crystal & space group & system & theory & remark & result \\
\hline
CoZn$_{3}$ & I4/mmm & double counting: fixed, kelvin: 600 & r²SCAN+DMFT at 600 K with a fixed double counting & - & smaller of the magnetic-ion shares of the valence and conduction band edge states in DMFT, taken as 0 when no gap exists or a wide band sets it 0.00 % \\
VNi$_{15}$Ge$_{4}$ & P4/mmm & - & r²SCAN & - & D$_{calc}$ 9.23 g/cm^3; E$_{compound}$ − E$_{competing}$ phases 0 meV/atom; energy of cohesion 4.74 eV per atom; N(E$_{F}$) 0.26 per eV per atom \\
Ba3In2WO9 & P-3m1 & (10-10) surface & the study of adsorption in HSE06 (starting from r²SCAN's structures) & - & HSE06-calculated hydrogen adsorption energy ΔE_H -1.01 eV \\
ZnGaAlTe4 & I-4 & (110) surface & r²SCAN & may be polar & surface formation energy 0.5 J/m² \\
β-PbO & Pbcm & K on Pb's site & r²SCAN+rVV10, against HSE06's band edges & - & acceptor ionisation energy (E$_{A}$ − E$_{V}$) 0.52 eV; trap depth of the deepest defect level, relative to the nearest band edge 0.52 eV \\
Cs$_{2}$Sn$_{2}$O$_{3}$ & Pnma & - & r²SCAN & - & total magnetic moment per atom 0.0 Bohr magnetons per atom \\
Zn8Sc15SbO32 & R-3m & - & HSE & - & total magnetic moment per atom 0.0 Bohr magnetons per atom \\
CaVO$_{2}$ & R$\bar{3}$m & - & HSE & - & theoretical direct band gap 3.33 eV \\
Nb$_{3}$N$_{2}$ & Immm & - & r²SCAN & - & D$_{calc}$ 8.24 g/cm^3; energy of cohesion 6.85 eV per atom; N(E$_{F}$) 0.544 per eV per atom \\
HfTi$_{3}$N$_{4}$ & Cmmm & - & r²SCAN & - & D$_{calc}$ 7.77 g/cm^3; E$_{compound}$ − E$_{competing}$ phases 25 meV/atom; N(E$_{F}$) 0.41 per eV per atom \\
MgCdTe$_{2}$ & P$\bar{4}$m2 & - & r²SCAN+rVV10 & - & total magnetic moment per atom 0.0 Bohr magnetons per atom \\
FeCoP & Pnma & - & revTPSS & - & E$_{form}$ -0.6 eV per atom \\